At the DFT (PBEsol) level, Cu3AlNi2O6 in C2/m (remark: doubtful: it relaxed to a cell whose proportions differ from the given one's by over 8%) shows a mixing energy relative to CuNiO2 and CuAlO2 in the R-3m structure of 2.975 meV atom⁻¹, a Poisson's ratio (Hill) of 0.369, a longitudinal wave velocity of the polycrystalline aggregate of 6.463 km/s, a polycrystalline shear wave velocity of 2.946 km/s and an elastic Debye temperature θD of 458.5 K.